According to ωB97M-V//ωB97X-D3(BJ), gaseous InH(NH2) (name: amidohydridoindium) (remark: not checked against measurements; a structure keeps a stray imaginary mode) has an adiabatic ionization energy of 6.60 eV, an adiabatic electron affinity EA_ad of 1.52 eV and a vertical detachment energy (VDE) of the anion of 1.81 eV.